First-principles data

* Sc2Mg12N3 (R-3m), spin-orbit: if heavy: r2SCAN meta-GGA r2SCAN resistivity of a square wire of width 8 nm at 300 K, including any spin-orbit correction 15.0 uOhm cm
* AlTa4HfGe2 (I4/mcm): r2SCAN meta-GGA compression modulus 189 GPa
* BiSnRb (10-10) surface (P6_3mc): r2SCAN meta-GGA specific surface energy 0.3 J m⁻²
* Lu2Pb4O7 (Iba2): r2SCAN meta-GGA compression modulus 23 GPa
* Cs3AlCH2Te2 (Pbca): HSE06 hybrid DFT theoretical energy band gap 3.1 eV
* Tl2Ag2HgZn3As4Se12 (P1): Boltzmann equation in r2SCAN relative coherence contribution to the lattice thermal conductivity at 300 K (r2SCAN) 51 %, ratio of κL in the most conductive direction to that in the least conductive at 300 K (Boltzmann transport, r²SCAN) 1.58, κ_lat along the lowest-conductivity axis (T = 300 K, BTE, r²SCAN) 0.23 W m⁻¹ K⁻¹, average frequency-normalised phonon broadening at 300 K at the r2SCAN level 6.1 %, Tr(κL)/3 at 300 K from DFT (r2SCAN) and the Boltzmann transport equation 0.29 W m⁻¹ K⁻¹
* Be2BPN4 (Pc): HSE06 hybrid DFT total magnetic moment per atom 0.0 μB/atom
* VTi4N4 (I4/m): r2SCAN meta-GGA maximum local moment m_max 1.22 μ_B, magnetisation μ0M 0.17 T, modulus of the electron spin polarization P(EF) 36 %, energy change from FM to the most stable non-FM ordering 30.9 meV per magnetic atom
* ZnPd (001) surface (Cmmm): r2SCAN meta-GGA specific surface energy 1.4 J m⁻²
* V2CaO6 (Pbcn), temperature: 300: Boltzmann equation in PET-MAD, on a structure that the potential relaxed and DFT didn't average phonon thermal conductivity at 300 K from Boltzmann transport with an ML potential 1.52 W m⁻¹ K⁻¹, lattice thermal conductivity along the most conductive direction at 300 K from the Boltzmann transport equation with a machine-learned potential 2.78 W m⁻¹ K⁻¹, lowest directional lattice thermal conductivity at 300 K from the Boltzmann transport equation with a machine-learning interatomic potential 0.84 W m⁻¹ K⁻¹, κL,max/κL,min at 300 K (MLIP, BTE) 3.30, Tr(κL)/3 of the isotope-pure crystal at 300 K from the phonon Boltzmann equation with an ML interatomic potential 1.52 W m⁻¹ K⁻¹, average phonon linewidth as a percentage of frequency at 300 K from a BTE calculation with a machine learning potential (MLP) 6.47 %
* Pb2TeI2 (R-3m): r2SCAN meta-GGA r2SCAN high-frequency relative permittivity 8.77
* alpha-BeCl2 (Ibam): r2SCAN+rVV10 calculated density 2.04 g/cc, signed distance to the hull of all other phases (positive above) 16 meV atom⁻¹, E_coh 3.86 eV atom⁻¹; vs measured: density 1.899 g/cm³ (α' (metastable, orthorhombic body-centred, SiS2 type)); BeCl2 (phase not stated): cohesive energy 3.6555 eV per atom (298 K, enthalpy of atomisation at 298.15 K)